formula & space group & system & theory & result & measured \\
\hline
CsRb3K2As2 & P3m1 & +2% uniaxial strain along [0001] & HSE06 & calculated smallest direct gap 0.630 eV & - \\
YSc₂InN₄ & #99 & +0.75% biaxial strain in the (001) plane & GW (G0W0 from r2SCAN) & calculated smallest direct gap 1.413 eV & - \\
Mg₂HfTiO₆ & #146 & +1.5% uniaxial strain along [0001] & HSE06 & calculated smallest direct gap 5.487 eV & - \\
InAl₂P₂Sb & #8 & +1.2% uniaxial strain along [100] & SOGGA11-X & calculated smallest direct gap 3.411 eV & - \\
chalcostibite CuSbS2 & Pnma & -1% biaxial strain in the (001) plane & r2SCAN0 & calculated smallest direct gap 2.495 eV & unstrained CuSbS2 (Pnma): smallest direct gap = 1.6 eV (300 K, optical absorption) \\
MgHgSn₂P₄ & #82 & +1.6% uniaxial strain along [001] & HSE06 & calculated smallest direct gap 1.282 eV; energy relative to the unstrained cell 1.115 meV/atom; uniaxial stress, positive in tension 0.906 GPa & - \\
Na₂PbSnCl₆ & #146 & - & HISS & calculated smallest direct gap 4.654 eV & - \\
MgY2ZrN4 & I-42m & - & HSE06 & calculated smallest direct gap 3.301 eV; hole mass (harmonic mean over directions) 1.442 m_e; shear modulus (Hill average) 40.48 GPa; Young's modulus (Hill average) 109.2 GPa; elastic constant C11 151.3 GPa; elastic constant C12 102.6 GPa & - \\
Mg₂Pb₂SnS₅ & #160 & +2.4% uniaxial strain along [0001], other dimensions held & HISS & calculated smallest direct gap 1.605 eV; energy relative to the unstrained cell 4.648 meV/atom; uniaxial stress, positive in tension 2.745 GPa & - \\
Zn₅Hg₃S₈ & #156 & on the lattice of Cd5Hg3S8 & TPSS & calculated smallest direct gap 0.406 eV & - \\
AuOCl & #2 & - & HSE06+D3(BJ) & calculated smallest direct gap 1.839 eV & - \\
Zr2SnS5Se & P3m1 & - & HSE06+D3(BJ) & calculated smallest direct gap 1.887 eV & - \\
Rb₂Li₂CaZnSe₄ & #21 & +2.25% shear strain between [010] and [001] & PBEsol+D3(BJ) & calculated smallest direct gap 2.393 eV & - \\
MgAg₂TiSe₄ & #82 & +0.75% shear strain between [110] and [001] & HSE06 & calculated smallest direct gap 2.383 eV & - \\
LiSi₂P₃ & #44 & +2.25% shear strain between [001] and [100] & HSE06 & calculated smallest direct gap 0.775 eV; energy relative to the unstrained cell 1.451 meV/atom; shear stress 1.082 GPa & - \\
Mg₄CdZnS₆ & #10 & - & HISS & calculated smallest direct gap 3.319 eV & - \\
Pb₃SnS₄ & #166 & at 4 GPa & HSE06 & calculated smallest direct gap 0.233 eV & - \\
BaSnTeO₆ & #188 & on the lattice of BaGeTeO6 & DD-r2SCANH & calculated smallest direct gap 7.130 eV & - \\
MgCd₄Te₅ & #82 & - & B3LYP & calculated smallest direct gap 2.089 eV & - \\
Na2Mg2AsSb & P4mm & - & HSE06 & calculated smallest direct gap 1.391 eV & - \\
PtS2 & R-3m & -3.6% biaxial strain in the (0001) plane, other dimensions held & vdW-DF-cx & calculated smallest direct gap 0.831 eV & - \\
ScGaN₂ & #8 & -2% uniaxial strain along [010] & DD-r2SCANH & calculated smallest direct gap 3.564 eV & - \\
Mg₄ZnS₅ & #166 & - & HSE06 & calculated smallest direct gap 3.328 eV & - \\
TlCuHfSe₃ & #63 & - & optB88-vdW & calculated smallest direct gap 0.550 eV & - \\